We ran DFT-PBEsol on a (110) film of Nb8Mo (about 14 Å thick, with Ta for the outermost Nb) and found that its work function is 4.85 eV.
We ran vdW-DF2 on Ga substituting for Zn (GaZn) (site 1 of 2) in MgTiRh4Zn2 [P4/mmm, No. 123] (1 in 8) and found that its density of states within about 0.4 eV of the Fermi level is 0.375 states/eV per atom.
When a neutral Al-on-Ga antisite (AlGa) in In2GaAlSb4 [P-4m2, No. 115] (32-atom cell) is calculated with DFT-HSE06, the calculated widest gap near the Fermi level is 0.826 eV and the calculated gap between filled and empty levels is 0.826 eV.
When Al substituting for Ge (AlGe) (4-fold site) in La2Zn4SnGe3 [C222, No. 21] (1 in 9) is calculated with optB88-vdW, the density of states within about 0.4 eV of the Fermi level is 0.404 states/eV per atom.
We ran DFT-r2SCAN on Ta3MoSi2 [Fmm2, No. 42] and found that its lattice constant a is 5.042 Å, its lattice constant b is 8.603 Å, its lattice constant c is 8.649 Å, its density is 12.30 g/cm³, its mean distance to the nearest neighbour is 2.579 Å and its shortest distance between two atoms is 2.521 Å.
We ran r²SCAN+SOC on Sc substituting for Sr (ScSr) in Sr2TiTaO6 [Fm-3m, No. 225] (1 in 8) (remark: doubtful: the cell's symmetry or starting geometry may have kept it from a lower structure) and found that its density of states within about 0.4 eV of the Fermi level is 0.379 states/eV per atom.
When wolframite InTaO4 is calculated with TM, the formation energy is -2.45 eV per atom.
We ran vdW-DF3-opt2 on a (0 1 0) slab of Au4CuGa [Cmmm, No. 65] (10.9 Å film) (remark: doubtful: it includes the strain energy of another functional's geometry) and found that its surface energy is 1.04 J/m².
We ran DFT-HSE06 on Ag8CuIn3 [P3m1] and found that its density of states within about 0.4 eV of the Fermi level is 0.243 states/eV per atom.
We ran r²SCAN+SOC on the (001) surface of HfTa5Mo6 [Immm] (20.4 Å film) and found that its work function is 4.74 eV.
When TaW2S6 [Cm, No. 8] is calculated with r²SCAN+D3(BJ), the density of states within about 0.4 eV of the Fermi level is 0.265 states/eV per atom.
We ran r²SCAN+D3(BJ)+SOC on HfZrCS [P-3m1, No. 164] and found that its density of states within about 0.4 eV of the Fermi level is 0.206 states/eV per atom.